DFT results

compound, symmetry, system, theory, remark, E_surf [J/m2]
Cd7Mg16Bi2Te23 (010) surface, P1, -, r²SCAN, -, 0.28
Nb6HfMgO11 (101) surface, P21/m, -, r²SCAN, may be polar, 1.51
In3AsSe3 (511) surface, Cm, -, r2SCAN+rVV10, -, 0.59
Ir9Ba4O27 (0001) surface, P-3m1, -, r²SCAN, -, 0.43
BiCa4Sr12As3Te10 (010) surface, Pm, -, r2SCAN+rVV10, -, 0.80
BaK2O2 (0001) surface, P-3m1, -, LDA, -, 0.14
SnMg2I6 (11-23) surface, P-31m, -, r2SCAN+rVV10, -, 0.20
IrSiTe (31-1) surface, P21/c, -, r2SCAN+rVV10, -, 1.37
Re2Mo4SrSe8 (01-1) surface, P-1, -, r²SCAN, -, 0.43
monoclinic Cu2SiS3, Cc, (010) surface, r²SCAN, -, 0.49
Ba2SrIn2Se6, C2/m, (201) surface, r2SCAN+rVV10, -, 0.31
NaNbO3, R3c, (01-15) surface, r²SCAN, -, 1.03
La4GeS2 (130) surface, Cmcm, -, r²SCAN, -, 0.74
ZnCd6Sb2Te4 (016) surface, C2, -, r2SCAN+rVV10, -, 0.42
Y2C electride (10-17) surface, R-3m, -, r2SCAN+rVV10, -, 1.14
TiGe3Si8N16 (10-1) surface, Pm, -, r²SCAN, -, 1.85
Ga2GeSiTe2 (11-20) surface, R3m, -, r2SCAN+rVV10, -, 0.81
GaAl31Sb38, R3, (0001) surface, r2SCAN+rVV10, may be polar, 0.84
OsRe3V3Ge (11-20) surface, R-3m, -, r²SCAN, -, 2.87
Y2AcSe4, Cmcm, (023) surface, r²SCAN, -, 0.62
Zr2GeSeS4, P3m1, (01-18) surface, r²SCAN, may be polar, 0.39
ReAlZnO3N (001) surface, P-4m2, -, r²SCAN, may be polar, 1.77
Hf6ZnN3 (20-1) surface, P21/m, -, r²SCAN, -, 1.67
Hf8CaO17 (10-11) surface, R3, -, r²SCAN, -, 1.40
CuPt (0001) surface, P-6m2, -, r²SCAN, -, 1.64
Ga2Pt5Er (112) surface, I4/mmm, -, r²SCAN, -, 1.61
ordered In0.25Al0.75Sb (230) surface, Pmn21, -, r2SCAN+rVV10, -, 0.64
Sc2Ca2O5 (0001) surface, R-3m, -, r2SCAN+rVV10, -, 0.26
RhSrGe3 (104) surface, P4/nmm, -, r²SCAN, -, 0.58
Ni5Cu6Ga, P63, (0001) surface, r²SCAN, -, 1.53
ScYSe3 (0001) surface, R3c, -, r²SCAN, -, 0.35
InGa5(OH)6F12, P-3, (01-12) surface, r²SCAN, -, 0.53